Task: estimate the r²SCAN+SOC result for the (11-20) surface of Ga3B2NP4 [R3m] (5.2 Å film).
Answer: IP 5.4 eV

Q: What does LDA give for the α-quartz O2Si(0001) surface [P3221] (9.1 Å film)?
A: The IP is 8.4 eV.
Experiment gives O2Si (amorphous) an ionisation energy of 9.4 eV.

Task: estimate the PBEsol result for the Mg6S5Se(010) surface [C2/m] (16.6 Å film).
Answer: IP 5.0 eV

Task: estimate the HISS result for P substituting for S (site 1 of 3) in a sheet of InAlS3 (1 in 24) (remark: doubtful).
Answer: IP 7.4 eV

Q: What does HSE06 give for the (100) surface of In5P3Sb2 [C2] (9.7 Å film)?
A: The IP is 4.6 eV.

Q: What does PBEsol give for a neutral missing oxygen atom (VO) (site 1 of 3) in a sheet of As2O3 (20-atom cell)?
A: The IP is 5.3 eV.

Task: estimate the HSE12s result for the orthorhombic BeN2Si(010) surface [Pna21] (11.5 Å film).
Answer: IP 7.3 eV

Q: What does PBEsol give for a film, in (110) orientation, of ordered In0.5Ga0.5As (about 8 Å thick)?
A: The IP is 5.0 eV.

Task: estimate the r2SCAN result for the (110) surface of SrPbSe2 [P4/mmm] (18.4 Å film).
Answer: IP 4.4 eV

Task: estimate the r2SCAN result for the PtS2SnTe2(010) surface [Imm2] (7.8 Å film).
Answer: IP 5.3 eV

Q: What does HISS give for a two-dimensional (2D) nanosheet of STeW [R3m] (1 layer) (remark: doubtful)?
A: The IP is 6.4 eV.

Task: estimate the HSE06 result for the CaMg2O8P2(10-11) surface [P-3] (3.8 Å film).
Answer: IP 8.3 eV

Q: What does TM give for the Ag2CdS3SiTe(010) surface [Cm] (7.9 Å film)?
A: The IP is 5.9 eV.

Q: What does PBEsol give for the (110) surface of KF [Pm-3m] (6.7 Å film)?
A: The IP is 5.5 eV.
When KF (Fm-3m) is measured, the ionisation energy is 10.44 eV (photoelectric threshold).

Q: What does r2SCAN give for the AlAuS2(11-20) surface [R-3m] (12.3 Å film)?
A: The IP is 6.1 eV.

Q: What does BEEF-vdW give for the NiO3Se(100) surface [Pnma] (11.7 Å film) (remark: not the ground state)?
A: The IP is 6.9 eV.

Q: What does r2SCAN give for the BaF6Ti(11-20) surface [R-3m] (3.7 Å film)?
A: The IP is 9.4 eV.

Q: What does PBEsol give for the (010) surface of Ga3Al2PAs4 [Cm] (8.0 Å film)?
A: The IP is 5.2 eV.

Task: estimate the PBEsol result for a film, in (100) orientation, of AlInSrTe4 (about 12 Å thick (on the ordered crystal's own axes), with Se for the outermost Te).
Answer: IP 5.5 eV

Q: What does r2SCAN give for a two-dimensional (2D) nanosheet of ordered PtS1.5Se0.5?
A: The IP is 6.4 eV.

Task: estimate the PBEsol result for a sheet of W3Mo2S10.
Answer: IP 5.8 eV

Q: What does HISS give for the Lu2S2Te(010) surface [Immm] (7.8 Å film)?
A: The IP is 6.2 eV.

Q: What does HSE06 give for the AlClHgS(11-20) surface [P3m1] (9.1 Å film)?
A: The IP is 5.7 eV.

Q: What does HISS give for the (11-20) surface of Hg2Zn3SeTe4 [R3m] (6.5 Å film)?
A: The IP is 5.9 eV.